We ran r2SCAN ΔSCF on r2SCAN+rVV10 geometries on a surface Rh atom (bonded to H and 9 Rh; level with the adsorbate-free surface's top heavy atom; one of 2 alike) beside reacted BuSH (split into C4H9S (on Rh) and H (on Rh)) on bare (111)-oriented rhodium surface (adsorbed at an areal density of 1.01/nm²) (remark: its lab check passed, but had no case like this; other products may be lower) and found that its BE(Rh 3d5/2) relative to the Fermi edge with single-line experimental calibration is 306.80 eV, its rhodium 3d5/2 core-electron binding energy shift (ΔCEBE) from the same level in the substrate is -0.42 eV, its Rh 3d5/2 CLS in the initial-state approximation, relative to the substrate peak is -0.48 eV and its relaxation contribution to the Rh 3d5/2 chemical shift with respect to the substrate peak is 0.06 eV.